tetragonal KAg2PS4 (space group I-42m, no. 121), gap: HSE06, wavelength: 1064, thickness: 500 by r²SCAN with independent particles and HSE06's gap, at 1064 nm → refractive index at 1064 nm (for photon energies below the direct gap) 2.33, Δn at 1064 nm (for hν < direct E_g) 0.139